DFT results

We ran r²SCAN+rVV10 on TlYTe2 (space group R-3m) (remark: without LO-TO splitting) and found that its highest zone-center phonon frequency is 178 cm-1.

When K2Sn2Ge2O7 (space group P-3m1) is calculated with DFT-r2SCAN, the calculated band gap is 2.84 eV.